Crystal	Symmetry	Case	Method	on-site spring constant k_min of cobalt in the most compliant direction [eV/Å²]	Intermediate principal on-site spring constant k_mid of cobalt [eV/Å²]	on-site IFC of Co (stiffest axis) [eV/Å²]
wurtzite AlN	P63mc, hexagonal	cobalt incorporated on the aluminum sublattice (Co_{Al}), neutral defect with 4 unpaired electrons	HSE06	12.7	13.5	20.7